DFT results

We ran PBE0-D3(BJ) on the gas-phase reaction AsH2(SH) → AsH2 + SH and found that its As-S distance to the leaving ligand in the reactant is 2.244 Å, its total Wiberg-Mayer bond order to the leaving ligand is 1.00, its relaxed force constant of the bond that breaks is 206 N/m, its Bader charge on the leaving ligand in the reactant is -0.32 e and its electronic dissociation energy to unrelaxed fragments is 269 kJ/mol.

We ran PBE0-D3(BJ) on the gas-phase reaction AsMe2(SMe) → AsMe2 + SMe and found that its As-S distance to the leaving ligand in the reactant is 2.239 Å, its total Wiberg-Mayer bond order to the leaving ligand is 0.96, its relaxed force constant of the bond that breaks is 202 N/m, its Bader charge on the leaving ligand in the reactant is -0.34 e and its electronic dissociation energy to unrelaxed fragments is 267 kJ/mol.